Computed values

According to LDA, Ag2CdGeSe2S2 in C2, monoclinic (remark: doubtful: it includes the strain energy of another functional's geometry) has an energy of mixing from Ag2CdGeS4 and Ag2CdGeSe4 in the I-42m structure of 1.076 meV/atom.